Calculated properties

According to r2SCAN, diffusion of Cu along the coincidence interface between Ir(111) and Ti-terminated TiN(111) (matched at 16:13 surface cells, rotated by 13.9°, TiN strained by 0.8% and 0.8%) (remark: this method missed its lab check; an idealized interface; metastable, as the host can rebuild around the defect) has an energy of the Cu–vacancy pair on the Ir lattice sites above the Cu ground-state configuration there of 1.26 eV.